Calculated properties

At the PBEsol level, the B1 NaCl(001) surface (14.0-Å-thick slab) shows a calculated band gap of 5.01 eV. Experiment gives bulk NaCl (Fm-3m) a band gap of 8.97 eV.